We ran HSE06+D3(BJ) on C$_{2}$H$_{2}$N$_{2}$S$_{2}$ [Pbca] and found that its calculated band gap is 3.9 eV.
We ran PBEsol on Cu$_{4}$AuLa [F$\bar{4}$3m] and found that its longitudinal speed of sound in a polycrystal is 4.032 km/s, its transverse speed of sound in a polycrystal is 1.871 km/s and its elastic Debye temperature is 252.2 K.